First-principles data

CsCl-type TmZn(110) surface, outermost layer TmZn, subsurface TmZn by r2SCAN meta-GGA → vacuum work function 3.8 eV
Co1 O8 Se2 Sr1(10-14) surface (space group R-3), outermost layer O, subsurface O and O, from the bulk band edges by r2SCAN+U → CBM depth below vacuum 4.2 eV
half-Heusler MgNiSb (space group F-43m), (111) surface, ending in Mg over Ni by r2SCAN meta-GGA → vacuum work function 2.9 eV
C15H15NO8 (space group P-1), H vacancy, site 2i at 0.33 0.85 0.48, in equilibrium with the phases into which the crystal would decompose by r2SCAN+rVV10 with HSE06 band edges (remark: further charges may be stable) → formation energy (EF = Eg/2) 2.12 eV
molybdenum sulfide selenide(0001) surface (space group P-6m2), outermost layer S, subsurface Mo, from the bulk band edges by r2SCAN+rVV10 → CBM depth below vacuum 4.7 eV
CuPt-ordered GaAlAs₂ (space group R3m), point defect As_{Ga} by DD-RSH-CAM → trap level Et − Ev (+/2+) 0.72 eV, trap depth Ec − Et (+/2+) 1.20 eV, trap level Et − Ev (0/+) 1.09 eV, trap depth Ec − Et (0/+) 0.83 eV
Al1 Cu2 Ga1 O4 (space group P-3m1), point defect Hᵢ by r2SCAN with HSE06 band edges → trap level Et − Ev (-/0) 2.38 eV, trap depth Ec − Et (-/0) 0.51 eV
Ba3 O9 W1 Y2(10-11) surface (space group P-3m1), outermost layer BaO, subsurface Y, from the bulk band edges by HSE06 hybrid DFT → ionization potential 5.7 eV
Ba2NiF6 (space group I4/mmm), (001) surface, ending in F over Ba, from the bulk band edges by r2SCAN+U → ionization potential 6.7 eV
Sr2NiUO6 (space group P21/c), (001) surface, ending in Sr2O2 over 2 O, from the bulk band edges by r2SCAN+U → CBM depth below vacuum 1.9 eV
N6 Sc5 Y1 (space group C2/m), point defect C_{N}, Wyckoff position 4i (0.26, 0, 0.74), at the chemical potential limit that most favours the defect by r2SCAN with HSE06 band edges → formation energy (EF = Eg/2) 1.19 eV
TiₓHf₁₋ₓO₂ (x = 0.625) (space group Pbca), random-alloy phase by HSE06 hybrid DFT → energy gap Eg from the VBM to the CB valley at k ≈ (0.32, 0.04, 0) 4.37 eV